{"formula": "InGaZnO₄ (amorphous, quench rate = 3 K/ps)", "case": "O atom (bonded to 2 In and 1 Ga; 3.08 Å from the defect) at an O vacancy (charge +2; the missing O was bonded to 3 Ga; nearest metals Ga at 1.7 Å, Ga at 2.1 Å, Ga at 2.7 Å, Ga at 2.7 Å and In at 3.3 Å)", "xc": "r2SCAN", "remark": "not checked against measurements; a learned potential made the glass; includes a lasting rearrangement of the glass; without the cell's charged background, about 0.2 eV higher per unit of positive charge; with the core hole its sign may differ", "initial-state O 1s core-level binding energy shift relative to the O average in the defect-free film [eV]": -0.79, "ΔE_B(O 1s, initial state) with respect to the same site in the defect-free cell [eV]": 0.07}
{"formula": "amorphous InZnO_x (In/Zn = 1/1)", "case": "O atom (bonded to 3 In and 1 Zn; to 4 In without the defect; 3.51 Å from the defect) at interstitial H (charge +1; as a hydroxyl; nearest metals In at 2.5 Å, In at 2.7 Å, In at 2.7 Å, Zn at 2.8 Å and Zn at 2.9 Å)", "xc": "r2SCAN", "remark": "not checked against measurements; a learned potential made the glass; includes a lasting rearrangement of the glass; without the cell's charged background, about 0.2 eV higher per unit of positive charge; with the core hole its sign may differ", "initial-state O 1s core-level binding energy shift relative to the O average in the defect-free film [eV]": -0.39, "ΔE_B(O 1s, initial state) with respect to the same site in the defect-free cell [eV]": 0.07}